{"formula": "bare Pt(111) slab", "case": "bis(ethylbenzene)molybdenum adsorbed, 1.07 nm² periodic slab model", "xc": "transition-state theory on optB88-vdW//r2SCAN+rVV10", "remark": "not checked against measurements; a structure isn't fully relaxed; crowded by its periodic images; its electronic state is in doubt; the adsorbed molecule has a nearly broken bond", "Arrhenius Ea for molecular desorption at 250 °C [eV]": 2.94, "log10[k_des,mol (s⁻¹)] at 150 °C": -14.3, "log10[k_des,mol (s⁻¹)] at 250 °C": -7.5, "log10[k_des,mol (s⁻¹)] at 350 °C": -3.0, "log10[k_des,mol (s⁻¹)] at 450 °C": 0.2}
{"formula": "gaseous SnCl2(OiPr)", "case": "name: dichloro(isopropoxo)tin", "xc": "ωB97M-V without VV10//ωB97X-D3(BJ)", "remark": "not checked against measurements", "orientationally averaged static electronic polarizability [Å³]": 17.0}
{"formula": "bare Ru(0001) slab", "case": "HfCl4 adsorbed on a full inhibitor layer of ethanol (bound by EtOH → C2H5O* + ½ H2; 5.7 per nm²), 1.57 nm² periodic slab model", "xc": "rev-vdW-DF2//r2SCAN+rVV10", "remark": "not checked against measurements; it binds more strongly between the inhibitors", "adsorption energy of the intact molecule, negative when bound [eV]": -0.15}
{"formula": "amorphous Si2N2O functionalized with NH2 at 1.7/nm², OH at 3.4/nm² and NH at 3.4/nm²", "case": "reaction O-H* + Ru(tmm)(CO)3 → O-Ru(CO)3(tmm·H)* (Ru(tmm)(CO)3 = tricarbonyl(trimethylenemethane)ruthenium) at a full inhibitor layer of (dimethylamino)trimethylsilane (bound by SiMe3(NMe2) + H* → SiC3H9* + C2H7N; 2.5 per nm²), less one molecule per cell,, cell footprint 1.18 nm², gas pressure set to 10 Pa", "xc": "transition-state theory on r2SCAN+rVV10", "remark": "not checked against measurements; its edge-sharing tetrahedra may be unusually reactive; one patch of a glass that a learned potential made; the slab has a lower form; with estimated vibrations", "log10 of the prefactor of the reaction from the adsorbed state in s⁻¹ at 250 °C": 12.9, "log10 of the forward rate constant from the adsorbed state (s⁻¹) at 250 °C": -8.1}
{"formula": "β-Si3N4", "sg": "P63/m", "case": "interstitial H, charge -1", "xc": "hybrid DFT (HSE06)", "remark": "its small supercell probably lowers the symmetry", "d(H–N) for the 6th nearest N atom [Å]": 2.29, "H–N stretching force constant for the 6th nearest N atom [eV/Å²]": 1.2}
{"formula": "reaction AlH2(EtCp)* → AlH2* + (EtCp)* on Al/Ir-terminated IrAl(110)", "xc": "harmonic transition-state theory on optB88-vdW//rev-vdW-DF2", "remark": "the same calculation in rev-vdW-DF2 missed its lab check on barriers; a bond is so stretched that an adsorbate may be little more than its pieces; a pose with a barely broken bond is lower; the path may rise further; only an estimate, as no saddle converged", "lg(k_fwd/s⁻¹) at 200 °C": 11.7, "lg(k_fwd/s⁻¹) at 300 °C": 11.8, "lg(k_fwd/s⁻¹) at 400 °C": 11.9}
{"formula": "diamond cubic Si", "sg": "Fd-3m", "case": "N on Si's site next to interstitial C, in its lowest form at each charge", "xc": "hybrid DFT (HSE06)", "formation energy change ΔE_form at the VBM for defect charge +1 and a -1.5% hydrostatic change in cell volume [meV]": -174, "formation energy change ΔE_form at the VBM for defect charge +1 and a +1.5% hydrostatic change in cell volume [meV]": 168, "ΔEf at -2% biaxial strain in the (001) plane, lowest-energy defect orientation, q = +1, EF = E_VBM [meV]": -591, "ΔEf at +2% biaxial strain in the (001) plane, lowest-energy defect orientation, q = +1, EF = E_VBM [meV]": 248, "formation enthalpy change of the defect in charge state +1 with uniaxial loading along [110] to -1% strain, preferred orientation, Fermi energy at the valence-band edge [meV]": -153, "formation enthalpy change of the defect in charge state +1 with uniaxial loading along [110] to +1% strain, preferred orientation, Fermi energy at the valence-band edge [meV]": 47}
{"formula": "reaction [Au(H2O)2]⁺ + NO3⁻ ⇌ [Au(NO3)(H2O)] + H2O in water", "case": "ligand, in any protonation state: nitrate", "xc": "r2SCAN-D4/SMD//B3LYP-D4 with no outer waters", "remark": "the same calculation in ωB97M-V/SMD missed its lab check; the method's mean absolute error on like measurements is 8.8 log units", "log K for binding at 25 °C": 4.8}